Task: estimate the r2SCAN result for SnCdK2O4 (I-4, No. 82).
Answer: ΔE_f -1.60 eV per atom

Task: estimate the r2SCAN result for Co2Ca2GeN (Immm, No. 71).
Answer: ΔE_f -0.57 eV per atom

Q: What does HSE06 give for NaBe4P3 (R-3m)?
A: The ΔE_f is -0.41 eV per atom.

Task: estimate the r2SCAN result for Na2CsBN2 (I4/mmm, No. 139).
Answer: ΔE_f -0.64 eV per atom